When solid Cr(C12H20N)2 (C12H20N has SMILES CC(C)(C)c1ccc(C(C)(C)C)[n-]1) (P4̄21c phase, molecular solid, 4 formula units in each primitive cell) is calculated with rev-vdW-DF2, the mean bond length ⟨d(Cr–N)⟩ is 2.185 angstrom, the mean bond length ⟨d(Cr–C)⟩ is 2.136 angstrom, the closest intermolecular C···H contact is 2.74 angstrom, the shortest intermolecular H···H distance is 2.21 angstrom and the shortest intermolecular C···C distance is 3.53 angstrom.